Computed values

1. Ti4CO(110) surface in I4_1md, tetragonal, 4.9 Å thick layer: SevenNet-0 (machine-learned potential) surface formation energy 1.85 J/m2
2. V3WRu2 in Cmmm, (010) surface, 12.7 Å film: DFT-PBEsol surface formation energy 3.19 J/m2
3. Zr2TiRuN4(010) surface in P2_1/m, monoclinic, 8.0 Å thick layer: DFT-r2SCAN surface formation energy 2.56 J/m2
4. Ca4Pd2N(100) surface in I4/mmm, tetragonal, 7.0 Å thick layer: DFT-r2SCAN (remark: doubtful: it includes the strain energy of another functional's geometry) surface formation energy 0.68 J/m2
5. rock-salt chromium nitride(001) surface in Fm-3m, cubic, 4.1 Å thick layer: DFT-PBEsol (remark: not the ground state) surface formation energy 0.90 J/m2
6. Cr3Rh4(100) surface in I4/mmm, tetragonal, 3.9 Å thick layer: PET-OMat-S (machine-learned potential) surface formation energy 2.42 J/m2
7. Ag3Cu2 in P4mm, (110) surface, 6.1 Å film: EAM (force field) surface formation energy 1.04 J/m2
8. La2AuP2O(110) surface in C2/m, monoclinic, 4.0 Å thick layer: vdW-DF-C09 (remark: doubtful: it includes the strain energy of another functional's geometry) surface formation energy 1.22 J/m2
9. SrCa2Ga2 in I4/mmm, (100) surface, 12.1 Å film: HSEsol (remark: doubtful: it includes the strain energy of another functional's geometry) surface formation energy 0.57 J/m2
10. Hf4CoAg(101) surface in P4/mmm, tetragonal, 9.1 Å thick layer: MACE-MPA-0 (machine-learned potential) surface formation energy 1.85 J/m2
11. Sn3Ge4C(11-20) surface in P3m1, trigonal, 10.1 Å thick layer: r²SCAN+rVV10 surface formation energy 0.74 J/m2
12. MgIn2Po4(101) surface in I-42m, tetragonal, 17.1 Å thick layer: DFT-HSE06 surface formation energy 0.29 J/m2
13. TiNbO4(110) surface in I4_1md, tetragonal, 4.7 Å thick layer: DFT (LDA) (remark: doubtful: it includes the strain energy of another functional's geometry) surface formation energy 1.35 J/m2
14. Ca2NbN3(001) surface in C2/c, monoclinic, 7.9 Å thick layer: PET-MAD-S 1.6 (machine-learned potential) surface formation energy 1.58 J/m2
15. MgSc2SnO6(10-10) surface in P-3m1, trigonal, 8.7 Å thick layer: HSEsol (remark: doubtful: it includes the strain energy of another functional's geometry) surface formation energy 0.91 J/m2
16. HgTl(110) surface in Pm-3m, cubic, 10.6 Å thick layer: DFT-PBEsol surface formation energy 0.31 J/m2